[r2SCAN] Sc₃AgN (space group Pm3̄m, cubic), neutral V_{N}, N-rich: ΔEf = 4.75 eV